compound, space group, system, functional, remark, result
quadruple perovskite Fe4Cu3YO12, Im-3, -, r2SCAN, -, ρ_calc 5.98 g/cm3; decomposition energy ΔE_d (compound minus competing phases) 10 meV/atom; cohesion energy 5.00 eV/atom; N(E_F) 0.17 per eV per atom
rhombohedral Ga2Sr3O6(21-31) slab, R-3m, -, r2SCAN, may be polar, specific surface energy 0.98 J m-2
ScAl3N4, Amm2, -, HSE06, -, ΔH_f -1.45 eV/atom
monoclinic In5TlS7, P21/m, -, HSE06, -, calculated band gap E_g 1.34 eV
ScHf4N4, I4/m, -, "r²SCAN, from the elastic constants", -, longitudinal sound velocity v_l (polycrystalline average) 5.91 km/s; polycrystalline shear wave velocity v_s 3.46 km/s; Debye characteristic temperature from elastic data 486 K
ilmenite-type TlSbO3, -, -, r2SCAN, -, high-frequency dielectric constant ε_∞ (r2SCAN) 4.24
SbB15Se16, Cm, -, r2SCAN, -, high-frequency dielectric constant ε_∞ (r2SCAN) 7.93
trigonal Au6Ca2Sb, P-3m1, "v_Ca[0] defect, Ca-rich", r2SCAN, -, defect formation enthalpy ΔH_f 3.46 eV
monoclinic SrHfP2O8, C2/m, -, r2SCAN, -, elongation of the Wulff shape 1.11; equilibrium morphology flatness 1.43; Wulff area ratio A_{hkl}/A_total for the dominant form 53 %; area-averaged γ of the equilibrium crystal shape (ECS) 0.79 J m-2; formation energy E_f of 5 nm NPs -2.983 eV/atom; sphericity of the Wulff shape 0.852
rhombohedral Ti2MgCaO6, R3, Al_i defect, "the study of a defect (r²SCAN, against HSE06's band edges)", -, "energy of formation of the defect with the Fermi energy at the gap centre, in the growth limit that favours it -2.34 eV; interstitial E_f at E_F = E_g/2 (elemental chemical potential) -3.79 eV"
monoclinic Sn3Tl2Au, Cm, -, r2SCAN, -, ΔH_f 0.00 eV/atom
monoclinic Sr5BaO6, C2/m, -, r2SCAN, -, volume per atom 17.9 Å³/atom
rhombohedral Sn3PdO8, R-3m, -, "the RPA on parting layers (on PBEsol's orbitals, with r²SCAN+U+rVV10's spacing and relaxation)", -, E_exf (RPA) 20.8 meV Å⁻²
tetragonal GaPtZr4(310) slab, P4/mcc, -, r2SCAN, -, specific surface energy 1.86 J m-2
YNb2O5N, Pnma, -, HSE06, -, calculated band gap E_g 3.42 eV
orthorhombic Zn(NH3)CO3, Pna21, -, r²SCAN+rVV10, -, calculated band gap E_g 4.32 eV